Computed values

Within r²SCAN+rVV10, Hg1 P4 Sn2 Zn1 (space group I-4) is found to have a calculated band gap of 0.67 eV.
F6 O2 Ru1 V1 (space group C2) was studied in r²SCAN+rVV10, where its largest site-resolved magnetic moment equals 1.19 μB, its magnetization equals 0.00 T and its energy by which FM order is favored over the best competing order equals -192 meV per magnetic atom.
Within r2SCAN meta-GGA, GeSi2C3 (space group Cmc21) is found to have a V/N of 10.8 Å³/atom.
TlAgTe2 (space group P4/nmm) was studied in r²SCAN+rVV10, where its magnetic moment per atom equals 0.00 μB/atom.
Within r2SCAN meta-GGA, Cd1 Mg2 Se2 Te1 (space group Imm2) is found to have a formation enthalpy of -1.12 eV per atom.
Within r²SCANh, In2Ga13RhO24 (space group P1) is found to have a magnetic moment per atom of 0.00 μB/atom.
RbHfAsS (space group P21/m) (start: r²SCAN) was studied in GW (G0W0 from r²SCAN), where its calculated band gap equals 1.11 eV.
In4 Na1 Rh5 (space group C2/m) was studied in GGA-PBEsol, where its formation enthalpy equals -0.31 eV per atom.
A neutral Ga vacancy in FeGa2S4 (space group I-4) was studied in r2SCAN meta-GGA, where its ΔM_tot per vacancy equals 0.11 μB.
Within r²SCANh, As2 Cu16 Se23 Si7 (space group P1) is found to have a calculated band gap of 0.14 eV.
Within r2SCAN meta-GGA, PbO2 (space group P-1) is found to have a shear modulus G of 26 GPa and an elastic modulus (E) of 64 GPa.
The (10-10) surface of TaNb3N4 (space group P-6) was studied in r2SCAN meta-GGA, where its surface energy per unit area equals 3.09 J m-2.
Within r2SCAN meta-GGA, Ac1 Cs1 S2 (space group P6₃/mmc) is found to have a formation enthalpy of -2.18 eV per atom.
Within an optimally tuned hybrid (PBE-based), C1 Si1 (space group Pbca) is found to have a calculated difference between the minimum direct gap and the fundamental gap with the optimally tuned hybrid functional of 0.39 eV, a tuned fraction of short-range exact exchange of 25.1 % and a second central moment of the Wannier function used in the tuning procedure of 2.00 Å².
Within an independent-particle absorption spectrum (r²SCAN+U, shifted to HSE06's gap), Ca6 Co1 Li1 O24 Se8 (space group I-4) (gap: HSE06, wavelength: 589, thickness: 500) is found to have a calculated blueshift of the optical absorption onset from the electronic band gap of 0.28 eV, a refractive index at a wavelength of 589 nm of 1.81 and a birefringence value (Δn) at λ = 589 nm of 0.051.
NiAs-type BaO (space group P6₃/mmc) was studied in HSE06 hybrid DFT, where its calculated minimum direct band gap equals 3.84 eV. In experiments on BaO (NaCl type, Fm-3m), the smallest direct gap is 3.98 eV (single crystal, 2 K, direct gap at X point).
Within r2SCAN meta-GGA, Cd2 Mg1 O3 (space group C2/m) is found to have a magnetic moment per atom of 0.00 μB/atom.
F1 Rb1 (space group P6₃/mmc) was studied in DD-RSH-CAM with spin-orbit coupling, where its calculated smallest vertical gap relative to the band gap Eg, both from DD-RSH-CAM equals 0.13 eV.
The (211) surface of Mn7Fe5Ge6 (space group Amm2) was studied in r2SCAN meta-GGA, where its surface energy per unit area equals 1.44 J m-2.
Ba2 Ca1 Cr1 O6 (space group P2₁/m) was studied in r²SCAN+U, where its formation enthalpy equals -2.66 eV per atom.
Ga2 Se4 Ti1 (space group P3m1) was studied in HSE06 hybrid DFT, where its calculated band gap equals 0.64 eV.
Bi2 Br10 Ca1 Cd1 I2 Mg1 (space group C2) (gap: G0W0, wavelength: 589, thickness: 500) was studied in r²SCAN with spin-orbit coupling, by independent particles and with the shift to G0W0's gap, where absorption reaches 1 per μm (remark: by direct transitions alone, 0.14 eV above the indirect gap), where its optical absorption edge (taken at α = 1 μm⁻¹, SOC included) equals 3.35 eV.
Within r²SCAN+rVV10, the (100) face of Ir1 Os1 S1 Sb1 Se1 Te1 (space group P2₁) is found to have a surface energy per unit area of 1.39 J m-2.
Interstitial H in InAlO3 (space group Pnma) was studied in r²SCAN, against HSE06's band edges, where its defect formation energy of the +1 hydrogen interstitial at the valence band edge with respect to gaseous H₂ equals -1.44 eV.